DFT results

Compound & System & Theory & Remark & Result \\
\hline
amorphous Al$_{2}$O$_{3}$ with 7.2 OH/nm² & reaction [C6H5N]H* + HfCl4 → [C6H5N]HfCl3* + HCl at a full inhibitor layer of aniline (bound by aniline + OH* → C6H6N* + H2O; 4.5 per nm²), less one molecule per cell,, lateral cell area 1.11 nm², under 10 Pa of gas & transition-state theory on HSE06-D3(BJ)//r2SCAN+rVV10 & not checked against measurements; one patch of a glass that a learned potential made; the slab has a lower form; with estimated vibrations & log10 of the rate constant of the reaction from the adsorbed state in s⁻¹ (250 °C) -4.0 \\
amorphous HfO2 with 6.7 OH per nm² & reaction O-[C4H12NSi]* + HfI4 → O-HfI3* + [C4H12NSi]I at a full inhibitor layer of bis(dimethylamino)dimethylsilane (bound by SiMe2(NMe2)2 + H* → SiC4H12N* + C2H7N; 1.7 per nm²), 1.19 nm² cell, gas at 10 Pa & transition-state theory on optB88-vdW//r2SCAN+rVV10 & not checked against measurements; an unconfirmed saddle; one patch of a glass that a learned potential made; with estimated vibrations & log10 of the rate constant of the reaction from the adsorbed state in s⁻¹ (250 °C) -6.2 \\
Si$_{0.5}$Ge$_{0.5}$(100)(2×1) at 1 ML H coverage (one H on each dimer atom) & reaction Si-H* + SiH4 → Si-SiH3* + H2, lateral cell area 1.22 nm², under 10 Pa of gas & transition-state theory on HSE06-D3(BJ)//r2SCAN+rVV10 & r2SCAN+rVV10 missed its lab check on sticking probabilities; one random arrangement of the alloy; other bonds change too; with estimated vibrations & log10 of the rate constant of the reaction from the adsorbed state in s⁻¹ (250 °C) -9.4 \\
methylated amorphous SiO2 (a model of SiOCH), with 2.8 Si-CH3 and 1.4 OH per nm² & reaction O-[C3H9Si]* + Ru(EtCp)(NC4H4) → O-Ru(NC4H4)* + [C3H9Si]EtCp (Ru(EtCp)(NC4H4) = (ethylcyclopentadienyl)(pyrrolyl)ruthenium) at a full inhibitor layer of (dimethylamino)trimethylsilane (bound by SiMe3(NMe2) + H* → SiC3H9* + C2H7N; 0.7 per nm²), 1.45 nm² cell, gas at 10 Pa & transition-state theory on ωB97M-V//r2SCAN+rVV10 & not checked against measurements; a higher saddle may lie on the way; from a constrained structure, not a true saddle; one patch of a glass that a learned potential made; the slab may have a lower form; with estimated vibrations & log10 of the rate constant of the reaction from the adsorbed state in s⁻¹ (250 °C) -33.7 \\
amorphous Si$_{2}$N$_{2}$O surface terminated with 1.7 NH$_{2}$, 3.4 OH and 3.4 NH groups per nm² & reaction GeH4 → GeH3* + H* (with the H going to the surface's N or O, opening one of the surface's Si-N bonds), lateral cell area 1.18 nm², under 10 Pa of gas & transition-state theory on optB88-vdW//r2SCAN+rVV10 & r2SCAN+rVV10 missed its lab check on sticking probabilities; an unconfirmed saddle; its edge-sharing tetrahedra may be unusually reactive; one patch of a glass that a learned potential made; the slab has a lower form; with estimated vibrations & log10 of the rate constant of the reaction from the adsorbed state in s⁻¹ (250 °C) -4.6 \\
NH$_{2}$/NH-terminated amorphous Si$_{3}$N$_{4}$ (4.3 NH$_{2}$/nm², 4.3 NH/nm²) & reaction Hacac → acac* + H* (by O-H scission, opening one of the surface's Si-N bonds; Hacac = acetylacetone (enol)), lateral cell area 1.16 nm², under 10 Pa of gas & transition-state theory on optB88-vdW//r2SCAN+rVV10 & r2SCAN+rVV10 missed its lab check on sticking probabilities; its edge-sharing tetrahedra may be unusually reactive; one patch of a glass that a learned potential made; the slab has a lower form; with estimated vibrations & log10 of the rate constant of the reaction from the adsorbed state in s⁻¹ (250 °C) 8.0 \\
bare Mo(110) & reaction MoO2Cl2 → MoOCl2* + O* at a full inhibitor layer of 3-hexyne (bound by hexyne → C6H9* + ½ H2; 3.3 per nm²), 1.54 nm² cell, gas at 10 Pa & transition-state theory on optB88-vdW//r2SCAN+rVV10 & not checked against measurements; from a constrained structure, not a true saddle; the adsorbed precursor is ionized, so this holds only at about one per cell; the top may be a constrained point on the way into the layer; with estimated vibrations & log10 of the rate constant of the reaction from the adsorbed state in s⁻¹ (400 °C) 3.8 \\
clean Ru(0001) & reaction SiMe3(NHSiMe3) → Si2C5H16N* + CH3* (SiMe3(NHSiMe3) = hexamethyldisilazane), lateral cell area 1.01 nm², under 10 Pa of gas & transition-state theory on rev-vdW-DF2//r2SCAN+rVV10 & this method missed its lab check on sticking probabilities; with estimated vibrations & log10 of the rate constant of the reaction from the adsorbed state in s⁻¹ (250 °C) 5.3 \\
clean W(110) & reaction [C6H13S]* + MoCl5 → Cl* + [C6H13S]MoCl4 at a full inhibitor layer of hexanethiol (bound by HexSH → C6H13S* + ½ H2; 6.1 per nm²), less one molecule per cell,, lateral cell area 1.48 nm², under 10 Pa of gas & transition-state theory on optB88-vdW//r2SCAN+rVV10 & not checked against measurements; each molecule is taken to wait as the bound ion; from a constrained structure, not a true saddle; the adsorbed precursor is ionized, so this holds only at about one per cell; the reference layer relaxed to a lower form; the top may be a constrained point on the way into the layer; with estimated vibrations & log10 of the rate constant of the reaction from the adsorbed state in s⁻¹ (400 °C) 1.5 \\
clean TiN(100) surface & reaction Ru(dmbd)(CO)3 → Ru(CO)3* + dmbd* (Ru(dmbd)(CO)3 = tricarbonyl(2,3-dimethylbutadiene)ruthenium) at a full inhibitor layer of ethanol (bound by EtOH → C2H5O* + ½ H2; 6.7 per nm²), lateral cell area 1.78 nm², under 10 Pa of gas & transition-state theory on rev-vdW-DF2//r2SCAN+rVV10 & not checked against measurements; from a constrained structure, not a true saddle; with estimated vibrations & log10 of the rate constant of the reaction from the adsorbed state in s⁻¹ (250 °C) -34.1 \\
clean Co(0001) & reaction Ru(EtCp)2 → Ru(EtCp)* + EtCp* (Ru(EtCp)2 = bis(ethylcyclopentadienyl)ruthenium) at a full inhibitor layer of butanethiol (bound by BuSH → C4H9S* + ½ H2; 6.1 per nm²), lateral cell area 1.47 nm², under 10 Pa of gas & transition-state theory on rev-vdW-DF2//r2SCAN+rVV10 & not checked against measurements; a surface atom is drawn up, over an unknown barrier; from a constrained structure, not a true saddle; the top may be a constrained point on the way into the layer; with estimated vibrations & log10 of the rate constant of the reaction from the adsorbed state in s⁻¹ (250 °C) -33.1 \\
W native oxide, modeled as a-WO$_{3}$ with 4.1 OH/nm² & reaction [C4H10O3P]* + Ru(tmm)(CO)3 → [C4H10O3P]Ru(tmm)(CO)2* + CO (Ru(tmm)(CO)3 = tricarbonyl(trimethylenemethane)ruthenium) at a full inhibitor layer of butylphosphonic acid (bound by BuPO3H2 + OH* → PC4H10O3* + H2O; 1.4 per nm²), less one molecule per cell,, lateral cell area 1.46 nm², under 10 Pa of gas & transition-state theory on rev-vdW-DF2//r2SCAN+rVV10 & not checked against measurements; an unconfirmed saddle; one patch of a glass that a learned potential made; with estimated vibrations & log10 of the rate constant of the reaction from the adsorbed state in s⁻¹ (250 °C) -7.5 \\